DFT results

- TiMoTe4, two-dimensional crystal, uniaxial strain ε_xx = +1%, x ∥ shortest lattice vector: PBEsol electronic DOS in a window of about ±0.2 eV centered on the Fermi energy 0.697 states/eV per atom, E(ε) − E(0) 0.636 meV/atom, uniaxial stress as force per unit width (positive for tension) 0.543 N/m
- LiNiSi2 in Cmcm: SCAN electronic DOS in a window of about ±0.2 eV centered on the Fermi energy 0.372 states/eV per atom
- SbGaNP in Pm, uniaxial strain ε = +1.5% along [001]: RPBE electronic DOS in a window of about ±0.2 eV centered on the Fermi energy 0.102 states/eV per atom
- wurtzite GaBi: revPBE (remark: doubtful) electronic DOS in a window of about ±0.2 eV centered on the Fermi energy 0.054 states/eV per atom
- Sn4Si3C in Pm: PBE electronic DOS in a window of about ±0.2 eV centered on the Fermi energy 0.297 states/eV per atom
- HfNbTa2Mo4 in P4/mmm: rSCAN electronic DOS in a window of about ±0.2 eV centered on the Fermi energy 0.944 states/eV per atom
- PtCo2NiSi4 in Pm: r2SCAN electronic DOS in a window of about ±0.2 eV centered on the Fermi energy 0.215 states/eV per atom
- Cd2C in Fm-3m: PBEsol+D3 electronic DOS in a window of about ±0.2 eV centered on the Fermi energy 0.119 states/eV per atom
- NbN in Fm-3m: revPBE electronic DOS in a window of about ±0.2 eV centered on the Fermi energy 0.477 states/eV per atom
- MnFePdNi5 in Immm, -1.2% (010) biaxial strain: PBEsol electronic DOS in a window of about ±0.2 eV centered on the Fermi energy 0.764 states/eV per atom, spin polarisation of the electronic states near the Fermi level -32.81 %, largest on-site spin moment 3.144 μB, E(ε) − E(0) 4.124 meV/atom, average in-plane stress (σ_xx + σ_yy)/2 (tensile > 0) -4.911 GPa
- MoPt2-type VNi2, under 4.5 GPa: LDA (VWN) electronic DOS in a window of about ±0.2 eV centered on the Fermi energy 0.874 states/eV per atom, ⟨v_F⟩ 3.438 10⁵ m/s
- Ru2MoGe2Si4 in Cm: PBEsol electronic DOS in a window of about ±0.2 eV centered on the Fermi energy 0.372 states/eV per atom
- Ni2AgSn in Fm-3m, fixed Ni2MnSn cell: WC electronic DOS in a window of about ±0.2 eV centered on the Fermi energy 0.504 states/eV per atom, ⟨v_F⟩ 6.798 10⁵ m/s, largest on-site spin moment 0.000 μB
- B2 TiRh in Pm-3m: r2SCAN+rVV10 electronic DOS in a window of about ±0.2 eV centered on the Fermi energy 1.387 states/eV per atom
- LiScFe2O4 in P4/mmm, at 4 GPa: PBE electronic DOS in a window of about ±0.2 eV centered on the Fermi energy 0.450 states/eV per atom, spin polarisation of the electronic states near the Fermi level -58.94 %, largest on-site spin moment 2.496 μB
- ordered Nb0.5Ta0.5Si in P4/mmm: SCAN electronic DOS in a window of about ±0.2 eV centered on the Fermi energy 0.602 states/eV per atom, ⟨v_F⟩ 6.096 10⁵ m/s